Simulation summary

LiH [Fm-3m], Ga substituting for Li, 1 in 27 by PBEsol0 (remark: doubtful) → theoretical widest gap near the Fermi level 2.118 eV
NiPt [C2/m], (100) surface, 8.7 Å film by MEAM (force field) → surface energy 1.7 J/m2
TiPt, (100)-oriented film, about 9 Å thick by PBEsol → work function 4.4 eV
orthorhombic antimony sulfide, ultrathin sheet, 1 layer by PET-OMAD-S+D3(BJ) (machine-learned potential) → cleavage energy 0.8 J/m2
Al3GaO6 [R-3], neutral O vacancy, 40-atom cell, from the pure elements by r2SCAN+rVV10 (remark: doubtful: it includes the strain energy of another functional's geometry) → defect formation energy 6.4 eV
tetragonal TaPb2SiGe4 [P-42m] by PBE → highest zone-centre vibration of the computed cell 335.1 cm⁻¹, shear modulus (Hill average) 13.50 GPa, Young's modulus (Hill average) 37.18 GPa
calcite-type cadmium carbonate by HSE06@PBE → theoretical band gap 4.7 eV
rhombohedral CoNiGe2Si2 [R-3m], (11-20) surface plane, 5.8 Å film by PBEsol → density of states within about 0.2 eV of the Fermi level 0.637 states/eV per atom
In2GaP3 [P3m1], (11-20) surface, 6.1 Å film by PBEsol → theoretical smallest direct gap 0.797 eV
hexagonal LiHg3 [P63/mmc], (0001) surface plane, 7.2 Å film by MACE-MPA-0 (machine-learned potential) → surface energy 0.3 J/m2
hexagonal tungsten mononitride [P-6m2] by PBE → density of states within about 0.4 eV of the Fermi level 0.520 states/eV per atom
trigonal Ga4SbAs3 [P3m1], neutral Ga-site vacancy (V_{Ga}) (site 4 of 4), 32-atom cell by r2SCANh (remark: doubtful) → net spin moment of the cell 0.000 μB, largest spin moment on one atom 0.000 μB
TaNbAsP [Imm2], (010) surface, 5.1 Å film by vdW-DF-cx → work function 4.6 eV
delafossite copper indium oxide by HSE06 → theoretical band gap 1.5 eV
rhombohedral AlGa3AsP3 [R3m], neutral Ga-on-P antisite defect (Ga_{P}), 32-atom cell, from the pure elements by PET-OMat-S (machine-learned potential) → defect formation energy 2.6 eV
HfTiN2 [P4/mmm], (110) surface, 6.6 Å film by PBEsol → theoretical band gap 0.0 eV
Ta2VN3 [P-62m], (10-11) surface, 9.6 Å film by PBEsol → surface energy 2.7 J/m2
orthorhombic SnSi2CGe2 [Imm2] by PET-MAD-S 1.6 (machine-learned potential) (remark: without LO-TO splitting) → top optical phonon 764 cm-1
monoclinic Si3Se2O4 [C2], Sb on the Si site (Sb_{Si}) (4-fold site), 1 in 9 by PBE → lattice constant a 5.294 Å, lattice constant b 10.52 Å, lattice constant c 6.023 Å, mean distance from the doped site to its 2 nearest neighbours 1.987 Å, change in volume per atom 2.437 %
B2PN, sheet by r2SCAN → ionization energy 5.0 eV
D019 Mg3Cd, (0001) surface plane, 10.1 Å film by PBE → work function 3.8 eV
IrCoCdSi [P4mm], (110) surface, 8.0 Å film by optB88-vdW → net moment 0.2 μB/atom
rhombohedral Pb8Se3STe4 [R-3m] by MACE-MPA-0 (machine-learned potential) → shear modulus (Hill average) 21.46 GPa, Young's modulus (Hill average) 54.89 GPa, elastic constant C11 68.12 GPa, elastic constant C12 23.80 GPa, elastic constant C13 32.11 GPa, elastic constant C33 60.72 GPa
monoclinic Al3InGa2P3As3 [Cm] by r2SCAN (remark: doubtful: it includes the strain energy of another functional's geometry) → energy of formation -0.6 eV/atom